Computed values

Formula; Case; Functional; Remark; Mean position of the Sn p level within the valence band, referenced to Ev [eV]; Bottom of the Sn p level in the valence band (above the valence band edge) [eV]; Sn p level top in the VB, measured from the VBM [eV]; Sn p-level occupancy in the valence band [%]; Share on Sn of the Sn p level in the valence band [%]
F-43m phase of GaAs with Sn-for-As substitution at 6.25% of the As positions (doping level 1.4×10²¹ cm⁻³); periodic array of neutral dopants, at the undoped r2SCAN lattice, no spin-orbit coupling; TASK on r2SCAN geometries; not checked against measurements; -0.87; -1.04; -0.73; 100; 28